Simulation summary

DFT-PBEsol gives MoRh2Zn (I4/mmm) an electrical resistivity at 300 K of 22.5 μΩ-cm.

DFT-r2SCAN predicts that Ti2WNi (Fm-3m) has an electrical resistivity at 300 K of 14.1 μΩ-cm.

DFT-PBEsol predicts that Ti4ZrRh (P4/mmm) has an electrical resistivity at 300 K of 40.8 μΩ-cm.

DFT-PBEsol predicts that BaNi3Li2 (P6/mmm) has an electrical resistivity at 300 K of 29.1 μΩ-cm.

When AlCu (C2/m) is measured, the resistivity is 11.4 μΩ cm. DFT-PBEsol predicts that AlCu (P21/m) has an electrical resistivity at 300 K of 5.2 μΩ-cm.

DFT-PBEsol gives ScZrZn4Ga2 (P-6m2) an electrical resistivity at 300 K of 78.8 μΩ-cm.

DFT-r2SCAN predicts that V2MoPd (P4/nmm) (on the lattice of V2MoAu) has an electrical resistivity at 300 K of 26.2 μΩ-cm.

DFT-r2SCAN gives LuAgSn (P63mc) an electrical resistivity at 300 K of 25.9 μΩ-cm.

DFT-PBEsol gives Sr2IrPdN2 (Pmmm) (remark: doubtful) an electrical resistivity at 300 K of 4.7 μΩ-cm.

DFT-r2SCAN gives ScZr3Ge2 (P-4m2) an electrical resistivity at 300 K of 59.9 μΩ-cm.

DFT-PBEsol gives AgCu (Pm-3m) (on the lattice of PdCu) an electrical resistivity at 300 K of 2.2 μΩ-cm.

DFT-r2SCAN predicts that Ta2HfC3 (Immm) has an electrical resistivity at 300 K of 18.5 μΩ-cm.